First-principles data

GGA-PBEsol predicts that Al substituting for C in CSiO4 (P21) (1 in 4) has a calculated max. energy gap near E$_{F}$ of 5.844 eV and a calculated energy separation between the highest filled and lowest empty states of 0.000 eV.
HSE06 gives the (010) surface plane of Pb$_{3}$S$_{2}$Se (C2/c, No. 15) (12.7-Å-thick slab) an ionization potential of 5.0 eV.